{"formula": "HfO2/SiO2/(001) Si heterostructure", "case": "Hf atom (bonded to 5 O at 1.98 to 2.25 Å; 2.0 Å from the defect's centre; 2.7 Å into the amorphous HfO2 from the SiO2/HfO2 interface nearest the channel's upper face) at an O vacancy (charge 0; 3.5 Å into the amorphous HfO2 from the SiO2/HfO2 interface nearest the channel's upper face) in a stack", "xc": "PBEsol ΔSCF on HSE06 geometries", "remark": "atoms' shifts narrowly missed their lab check; one small model of the interface; a final state kept from drawing electrons into an empty level; the frozen core made Hf's shifts 21% too large in test molecules", "ΔE_B(Hf 4f) referenced to the average line position inside the a-HfO2 layer without the defect [eV]": -0.91, "initial-state contribution to the Hf 4f core-level shift relative to the mean line position inside defect-free amorphous HfO2 [eV]": -0.54, "Hf 4f final-state shift, referenced to the mean peak position in the interior of the pristine amorphous HfO2 [eV]": -0.37}
{"formula": "HfO2 on SiO2 (both amorphous)", "case": "Hf atom (bonded to 7 O at 2.04 to 2.29 Å; bonded to the added O; 3.1 Å into the amorphous HfO2 from the interface) at interstitial O (charge -2; 1.1 Å into the amorphous HfO2 from the interface) in a stack", "xc": "PBEsol ΔSCF on HSE06 geometries", "remark": "atoms' shifts narrowly missed their lab check; one small model of the interface; the frozen core made Hf's shifts 21% too large in test molecules", "Hf 4f core-level shift relative to the same atom in the defect-free structure [eV]": -0.83, "Hf 4f chemical shift due to initial-state effects, relative to the same atom in the defect-free system [eV]": -0.89, "final-state component of the Hf 4f CLS vs. the same atom in the defect-free cell [eV]": 0.06}